r2SCAN+rVV10 gives the reaction O-InEt2* + H2O → O-InEt(OH)* + C2H6 (co-reactant's ligand exchange; following O-H* + InEt3 → O-InEt2* + C2H6; the grafted In is bonded to two O of the surface) on amorphous InGaZnO4 with 6.9 OH per nm² (1.16 nm² cell) (remark: one patch of a glass that a learned potential made; other bonds change too) a change in outward dipole moment per cell from the initial surface to the transition state of 0.37 e Å, a post-reaction HOMO level of the slab relative to E_vac (any gaseous by-product removed) of -5.18 eV, a slab LUMO energy relative to vacuum after the reaction step (any gaseous product removed) of -3.20 eV and a net change over the step in the simulation cell's out-of-plane dipole (positive outwards, initial surface to final surface, any gas-phase product removed) of 0.44 e Å.